DFT results

Q: What does Stillinger-Weber (force field) give for the Cd2 S1 Se1(010) surface in #26 (14.6 Å thick)?
A: The γ_surf is 0.70 J/m^2.

Task: estimate the DFT (PBE) result for a neutral lattice vacancy in C (carbon) in #141 ((001) biaxial strain ε = -1%, 32-atom cell, relative to the pure elements) (remark: doubtful: it includes the strain energy of another functional's geometry).
Answer: formation energy 6.44 eV
When C (graphite, P63/mmc) is measured, the vacancy formation energy is 7 eV (experimental estimate).

Q: What does DFT (PBEsol) give for Ag2SnTe3 in Imm2?
A: The atomic volume is 32.2 A^3/atom.

Task: estimate the DFT (PBEsol) result for the O1 Se1 Zr1(100) surface in #129 (5.5 Å thick).
Answer: computed Eg (direct) 0.814 eV